Computed values

Task: estimate the DFT-r2SCAN result for TaRu₃ (#221).
Answer: bulk modulus B0 300 GPa

Q: What does DFT-HSE06 give for KTcO(AsO4) (C2/c)?
A: The V/N is 13.3 Å³/atom.

Q: What does DFT-r2SCAN give for ScZrSiP (Pmmn)?
A: The V/N is 18.4 Å³/atom.

Q: What does HSE06+D3 give for MgNiO₂ (#123)?
A: The formation energy is -2.24 eV atom⁻¹.